α-cristobalite SiO2(101) with a single-silanol density of 4.9 nm⁻², band of the rock of CH3 bonded to Si (mixed with the antisymmetric Si-C stretch of CH3 bonded to Si; the 2nd highest in wavenumber of 3 such; 2 modes per cell) at the reacting site before the step O-SiMe3* + ZrCl4 → O-ZrCl3* + SiMe3Cl (earlier: SiMe3(NMe2) binds at O-H and loses NMe2 as HNMe2), cell area 1.6 nm² by PBEsol (remark: not checked against measurements) → infrared band strength per cell for out-of-plane polarisation 0.2 km/mol